First-principles data

Compound & Symmetry & Method & Result \\
\hline
CuO & P4/nmm & r2SCAN+SOC & density of states within about 0.4 eV of the Fermi level 0.460 states/eV per atom \\
2H delafossite CuInO$_2$ & - & DFT-PBE & lowest optical phonon at the zone centre (negative if imaginary) 36.33 cm⁻¹ \\